Simulation summary

Task: estimate the r2SCAN on HSE06 geometries result for carbon replacing boron next to a nitrogen monovacancy (C_B–V_N) in cubic boron nitride (F-43m) (charge +1, spin 1/2, about C3v symmetry, nucleus: B with 4 N at 1.56 to 1.57 Å, 5.25 Å from the atom with the most spin, mean of 3 alike).
Answer: ¹¹B nuclear quadrupole coupling eQV_zz/h 0.25 MHz and Voronoi spin population of the atom 0.004 electrons